When a Zn atom (bonded to 4 O; 3.52 Å from the defect) at interstitial H (charge -1; as H on metal; nearest metals Ga at 1.7 Å, In at 1.9 Å, In at 3.0 Å, Ga at 3.0 Å and In at 3.2 Å) in amorphous indium gallium zinc oxide with an atomic ratio of In:Ga:Zn = 2:1:2 is calculated with HSE06 on r2SCAN geometries (remark: such values missed their lab check; a learned potential made the glass; usually not the lowest form at this charge), the quadrupole coupling C_Q of ⁶⁷Zn is 18.2 MHz.

When the gas-phase ion-pair formation e⁻ + YEtCl2 → YCl2⁻ + C2H5⁺ + e⁻ is calculated with ωB97M-V//ωB97X-D3(BJ) (remark: not checked against measurements), the thermochemical threshold energy at 0 K is 9.26 eV.

When the reaction HN(CH3)2* → CH3NHCH2* + H* on Mo(110) is calculated with harmonic transition-state theory on r2SCAN+rVV10//rev-vdW-DF2 (remark: the same calculation in rev-vdW-DF2 missed its lab check on barriers), the log10 of the forward rate constant in s⁻¹ (200 °C) is 7.1, the log10 of the forward rate constant in s⁻¹ (300 °C) is 8.1, the log10 of the forward rate constant in s⁻¹ (400 °C) is 8.7, the log10 of the backward rate constant in s⁻¹ (300 °C, per site at unit coverages) is 0.5 and the log10 of the reaction probability per collision from the gas (300 °C) is 0.0.

We ran PBEsol (partly with r2SCAN force constants) + T-matrix and Boltzmann transport on a boron-on-phosphorus substitution in cubic indium phosphide in F$\bar{4}$3m, no. 216 (q = -2, defect density 1×10²⁰ cm⁻³, without phonon-carrier scattering) (remark: the same calculation in r2SCAN missed its lab check on dopants that give free carriers; the defect's scattering is probably a little low) and found that its reduction of the lattice thermal conductivity at 300 K is 39 % and its added thermal resistivity at 300 K is 12 m K/kW.

We ran scalar-relativistic Hartree-Fock on an isolated pair of neutral Sn and Lu atoms (lowest electronic state found, relative to the separate atoms) (remark: not checked against measurements) and found that its interaction energy (2.6 Å apart) is -1.137 eV.

When one impact of a neutral 50 eV Ar atom on Si(100)-(2×1), with one Cl on each dimer atom (incident along the normal, on a line that passes 0.51 Å from Cl 1.9 Å above the top and 0.27 Å from Si at the top, slab at 0 K, depths below the host's highest atom, negative above it) is calculated with r2SCAN molecular dynamics (remark: one trajectory, not a mean), the kinetic energy of the slab (at 0.8 fs) is 0.00 eV, the kinetic energy of the slab (at 5 fs) is 0.00 eV, the kinetic energy of the slab (at 9.2 fs) is 0.01 eV, the kinetic energy of the slab (at 13.5 fs) is 0.35 eV, the kinetic energy of the slab (at 18.7 fs) is 8.32 eV and the kinetic energy of the slab (at 27.9 fs) is 35.20 eV.

When the reaction Mg* + 2 F* → Mg vacancy + MgF2(g) at a top Mg atom (originally bonded to 5 F) on MgF$_2$(110) (A = 1.58 nm² per surface cell) is calculated with r2SCAN+rVV10 (remark: not checked against measurements), the desorption energy of the etch product is 6.21 eV.

We ran LC-ωPBE-D3(BJ)/SMD//B3LYP-D4 on aqueous Si-Ge scission with OH⁻ as the etching species (Si(OH)$_3$-GeH$_3$ cluster for SiGe) (associative pathway, 3 additional explicit waters, etchant concentration 1 mol/L) (remark: this method missed its lab check; ωB97M-V's barriers for Ge and SiGe are far above those from measured etch rates) and found that its Gibbs energy barrier at 25 °C (largest rise from the reactants or any minimum reached first) is 55.0 kJ/mol and its log10 of the Eyring rate per bond in s⁻¹ (25 °C, 1 mol/L of etchant) is 3.2.

When polar orthorhombic (Pca21) HfO2 with N on 1.56% of the anion sites and F on 1.56% of the anion sites (Hf$_{32}$O$_{62}$NF cell at its equilibrium lattice parameters) is calculated with r2SCAN+rVV10, the effective coordination number of F is 3.0 and the mean bond length of F is 2.240 Å.

When the reaction acac* → CH3C(O)CHC(CH2)O* + H* on Co/Si-terminated CoSi(100) (acac: acetylacetonate) is calculated with harmonic transition-state theory on RPBE//rev-vdW-DF2, the log10 of the forward rate constant in s⁻¹ (200 °C) is 6.3, the log10 of the forward rate constant in s⁻¹ (300 °C) is 7.4, the log10 of the forward rate constant in s⁻¹ (400 °C) is 8.2 and the log10 of the backward rate constant in s⁻¹ (300 °C, per site at unit coverages) is 8.2.

When an O atom (bonded to 4 Ga; 3.19 Å from the defect) at interstitial H (charge +1; as a hydroxyl; nearest metals In at 2.4 Å, Ga at 2.6 Å, In at 2.7 Å, In at 2.9 Å and Ga at 3.2 Å) in a-In-Ga-O (cation ratio In:Ga = 3:1) is calculated with r²SCAN (remark: not checked against measurements; a learned potential made the glass; without the cell's charged background, about 0.2 eV higher per unit of positive charge; with the core hole its sign may differ), the initial-state O 1s binding-energy shift (relative to its element's mean in the defect-free film) is 0.73 eV and the initial-state O 1s binding-energy shift (relative to the same atom without the defect) is 0.08 eV.

We ran r²SCAN on Ge on Si's site next to interstitial H in β-Si3N4 in P63/m (charge -1, Cs symmetry, local vibrational mode: the 2nd highest of 2, a bend or wag of H across its bond to N) (remark: may lie within the host's longitudinal optical band) and found that its isotope shift of the harmonic wavenumber (¹⁵N in place of ¹⁴N at an N 1.01 Å from the defect's H) is -15.0 cm-1.

When Ca$_2$Cu$_2$Ga in Immm, no. 71 (structure optimized with r2SCAN, axes chosen so that c > b > a) is calculated with LAK, the ballistic conductance per area (across the (111) plane) is 0.539 ×10¹⁵ S/m².

We ran TASK on r2SCAN+rVV10 geometries on 2H-MoSe$_2$ (P63/mmc) containing 2.0×10²¹ cm⁻³ substitutional Ta_Mo defects (12.5% of Mo sites) (bulk layered structure, periodically repeated neutral impurities, r2SCAN+rVV10 lattice of the pure host, spin-orbit coupling not included) (remark: not checked against measurements) and found that its Fermi level below the valence band edge (undoped host with as many holes in rigid bands) is 0.478 eV and its density of states at the Fermi level (undoped host with as many holes in rigid bands) is 1.4e+22 per eV per cm³.

When WC-type molybdenum phosphide is calculated with RPBE//rev-vdW-DF2 (remark: not checked against measurements), the harmonic free energy of formation at 200 °C (from solid Mo and black phosphorus) is -0.631 eV/atom, the harmonic free energy of formation at 300 °C (from solid Mo and black phosphorus) is -0.625 eV/atom and the harmonic free energy of formation at 400 °C (from solid Mo and black phosphorus) is -0.620 eV/atom.

We ran transition-state theory on optB88-vdW//r2SCAN+rVV10 on the reaction C6H6N* + H2O → aniline + OH* at a full inhibitor layer of aniline (bound by aniline + OH* → C6H6N* + H2O; 2.3 per nm²) on hydroxylated monoclinic ZrO2(-111), with 4.5 bridging OH per nm² (1.33 nm² cell, gas at 10 Pa) (remark: r2SCAN+rVV10 missed its lab check on layers' densities and losses) and found that its Arrhenius activation energy of the reaction from the adsorbed state (250 °C) is 0.32 eV, its log10 of the rate constant of the reaction from the adsorbed state in s⁻¹ (250 °C) is 9.8, its log10 of the reverse rate constant in s⁻¹ (250 °C) is 8.5, its Arrhenius activation energy of desorption of the gaseous product (250 °C) is 1.18 eV, its log10 of the rate constant of desorption of the gaseous product in s⁻¹ (250 °C) is 7.0 and its log10 of the reaction probability per collision (250 °C) is -0.7.